Crystal & Symmetry & Method & Remark & Enthalpy of mixing ΔH_mix from the I-42m end members Cs2ZnSnTe4 and Cs2ZnSnSe4 [meV per atom] \\
\hline
Cs2ZnSnTeSe3 & Cm & WC & doubtful: it includes the strain energy of another functional's geometry & 7.390 \\